Crystal & Space group & Case & Functional & Remark & Result \\
\hline
ScSi & Cmcm & Sc randomly substituted for Si, 12% of Si sites, equivalent to 6.2 per 100 total lattice sites & DFT-PBEsol & - & typical Si–Si NN distance 2.43 angstrom; typical interatomic distance from silicon to the closest scandium atom 2.71 angstrom; typical Sc–Sc NN distance 3.04 angstrom \\
the transition state of the gas-phase addition MoO2I2 + N2H4 → MoO(NH2NH)(OH)I2 & - & singlet path & ωB97X-D3(BJ) & - & imaginary frequency magnitude 1547 cm^-1; sum of Hirshfeld charges on the atoms of the first reactant -0.21 e \\
gas-phase dissociative electron attachment e⁻ + nPrOH → nPr⁻ + OH & - & parent molecule: 1-propanol & ωB97M-V//ωB97X-D3(BJ) & not checked against measurements & thermodynamic threshold (T = 0 K) 4.05 eV \\
NiAl (110) surface, bare before adsorption, with 1.1 × 10¹⁴ O atoms/cm² adsorbed & - & simulation cell with a 0.92 nm² cross-section parallel to the surface & r2SCAN+rVV10 & from a provisional projection & pre-modification mean ICOHP of the back bonds to Al that survive, at surface Ni that becomes bonded to 1 added O -1.56 eV; mean ICOHP per intact Ni–Al back bond in the modified surface, surface Ni carrying 1 added O -1.31 eV \\